Relaxed structures from a DFT study of the gas-phase protolysis Sn(CH3O)2(CH3)2 + CH3OH → Sn(CH3O)3(CH3) + CH4

They can include metastable forms and fragments. Learned potentials proposed many of the starting structures.

A free molecule (4 C, 12 H, 3 O and 1 Sn atoms, singlet), relaxed in ωB97X-D3(BJ):
20
pbc="F F F"
Sn 0.71 0.113 -0.671
C 2.223 0.353 -2.1
H 1.806 0.834 -2.995
H 3.022 0.98 -1.683
H 2.63 -0.632 -2.367
C -1.336 1.928 0.379
H -1.901 2.845 0.147
H -2.058 1.161 0.718
H -0.652 2.15 1.218
O -0.642 1.52 -0.786
C -1.594 -1.689 -0.504
H -2.208 -0.884 -0.946
H -1.984 -2.655 -0.864
H -1.726 -1.659 0.595
O -0.231 -1.588 -0.874
C 0.76 -0.583 2.174
H 0.583 -1.634 1.883
H -0.213 -0.134 2.453
H 1.402 -0.58 3.07
O 1.408 0.154 1.154

The reactants' complex (5 C, 16 H, 3 O and 1 Sn atoms, singlet), relaxed in ωB97X-D3(BJ):
25
pbc="F F F"
Sn -0.081 -0.604 -0.393
C 1.447 -1.311 0.882
H 2.056 -0.462 1.223
H 1.017 -1.819 1.756
H 2.091 -2.014 0.334
C -2.003 -1.437 -0.603
H -2.74 -0.623 -0.648
H -2.24 -2.074 0.26
H -2.048 -2.022 -1.532
C -0.679 2.145 -1.265
H -0.476 3.214 -1.081
H -0.22 1.867 -2.23
H -1.775 2.019 -1.365
O -0.157 1.385 -0.192
C 1.922 -0.23 -2.497
H 2.696 -0.704 -1.861
H 2.188 -0.437 -3.549
H 1.992 0.865 -2.342
O 0.63 -0.727 -2.237
C -0.507 0.391 3.226
H -0.623 -0.574 3.742
H 0.572 0.601 3.118
H -0.959 1.177 3.855
O -1.158 0.292 1.969
H -0.946 1.082 1.431
